Computed values

With r²SCAN-L, we obtain for TiCuAl4 (I4/mmm, no. 139) a density of states within about 0.4 eV of the Fermi level of 0.772 states/eV per atom.

With HSE06, we obtain for a (110)-oriented slab of MgY2Sc (thickness: approx. 7 Å) a density of states within about 0.2 eV of the Fermi level of 0.975 states/eV per atom.